Computed values

Crystal & System & Method & Remark & Result \\
\hline
the reaction Al(C2H5)2F* → Al(C2H5)2* + F* on Al/Ni-terminated NiAl(110) & - & optB88-vdW//rev-vdW-DF2 & this method puts whole depositions too far uphill & ΔE_rxn (species adsorbed separately) 0.62 eV \\
the reaction PtF* + H* → Pt* + HF* on Si-terminated PtSi(011) (axes b < a < c) & - & r²SCAN+rVV10//rev-vdW-DF2 & this method puts whole depositions too far uphill & ΔE_rxn (species adsorbed separately) 0.85 eV \\
the reaction chd* → cyclo[CH2CHCHCHCHCH]* + H* on Mo/N-terminated β-Mo2N(001) & chd: 1,3-cyclohexadiene & optB88-vdW//rev-vdW-DF2 & not checked against measurements & ΔE_rxn (species adsorbed separately) -0.23 eV \\
a-Al2O3 with an OH site density of 7.2 sites/nm² & reaction [C4H12NSi]* + Ru(tmm)(CO)3 → [C4H12NSi]Ru(tmm)(CO)2* + CO (Ru(tmm)(CO)3 = tricarbonyl(trimethylenemethane)ruthenium) at a full inhibitor layer of bis(dimethylamino)dimethylsilane (bound by SiMe2(NMe2)2 + H* → SiC4H12N* + C2H7N; 1.8 per nm²), less one molecule per cell,, 1.11 nm² of surface per supercell & HSE06-D3(BJ)//r²SCAN+rVV10 & not checked against measurements; one patch of a glass that a learned potential made; the slab has a lower form & E(adsorbed products) − E(separated reactants) 0.51 eV; overall reaction energy, separated reactants to separated products 0.73 eV \\